TmZn₂ in Imma, #74 by r2SCAN -> energy of formation -0.46 eV/atom
SrCa5Au6 in Cmmm by r2SCAN -> energy of formation -0.80 eV/atom
SrIn2S4 in Cmcm by r2SCAN -> energy of formation -1.24 eV/atom
K₃UO₄ in P2/c, #13 by r2SCAN+U -> energy of formation -2.59 eV/atom
Ca₄MgAg in P4/mmm, #123 by r2SCAN -> energy of formation -0.12 eV/atom
HfZrMoPd in P4mm, #99 by r2SCAN -> energy of formation -0.43 eV/atom
ordered Mg₀.₂Zn₀.₈Pt in P4/mmm, #123 by r2SCAN -> energy of formation -0.69 eV/atom
SrAu3 in Pmmm by r2SCAN -> energy of formation -0.58 eV/atom
La₃Mg₄Pd₄ in Immm, #71 by r2SCAN -> energy of formation -0.65 eV/atom
LaAlNpO₆ in P3̄1c, #163 by r2SCAN+U -> energy of formation -3.30 eV/atom
MnCoP2 in P21/m by r2SCAN -> energy of formation -0.53 eV/atom
Ca3Ni4Zn4 in I-43m by r2SCAN -> energy of formation -0.26 eV/atom
Ti₂TaBi in P4/mmm, #123 by r2SCAN -> energy of formation -0.12 eV/atom
TlIn5S6 in P21/m by r2SCAN+rVV10 -> energy of formation -0.71 eV/atom
MnRuIrGa in F4̄3m, #216 by r2SCAN -> energy of formation -0.45 eV/atom
Gd₂CoSn₄ in Amm2, #38 by r2SCAN -> energy of formation -0.49 eV/atom
Ca₃Pd₄Sn₄ in Immm, #71 by r2SCAN -> energy of formation -0.71 eV/atom
BaYFe4O7 in P21 by r2SCAN+U -> energy of formation -2.23 eV/atom
Tl₂PaCl₇ in C2/c, #15 by r2SCAN+rVV10 -> energy of formation -1.81 eV/atom
YNi₄Pt in Cmmm, #65 by r2SCAN -> energy of formation -0.47 eV/atom
Ti2TaNb2B6 in Cmmm by r2SCAN -> energy of formation -0.92 eV/atom
ScMnGa in P63/mmc by r2SCAN -> energy of formation -0.46 eV/atom
Er₂CoGe₂ in C2/m, #12 by r2SCAN -> energy of formation -0.78 eV/atom
TeO₃ in Pna2₁, #33 by r2SCAN -> energy of formation -0.87 eV/atom; vs experimental value: TeO3 (R-3c): formation enthalpy -348 kJ/mol (298 K)
CsAlTe₂ in C2/c, #15 by r2SCAN+rVV10 -> energy of formation -1.00 eV/atom
Sc₃MgHf₂ in P4/mmm, #123 by r2SCAN -> energy of formation 0.02 eV/atom
LiMgBrCl₂ in P2₁/m, #11 by r2SCAN+rVV10 -> energy of formation -2.01 eV/atom
Cs₃Bi in Fm3̄m, #225 by r2SCAN+rVV10 -> energy of formation -0.54 eV/atom
V₃O₄F₂ in P1, #1 by r2SCAN+U -> energy of formation -2.70 eV/atom
VNi₄Ga in C2/m, #12 by r2SCAN -> energy of formation -0.24 eV/atom
NdErSe3 in Cmcm by r2SCAN+rVV10 -> energy of formation -2.22 eV/atom
AgAuZn₂ in Fm3̄m, #225 by r2SCAN -> energy of formation -0.16 eV/atom